## monoclinic AgSeCl5 (C2/c, monoclinic)
HSE06 hybrid DFT results
calculated E_g^dir: 2.69 eV
calculated energy gap including spin-orbit interaction: 2.53 eV